Calculated properties

With rMS-RPBEl, we obtain for Sn2SSeTe2 (P3m1) (remark: doubtful: it includes the strain energy of another functional's geometry) a formation energy per atom of -0.09 eV/atom.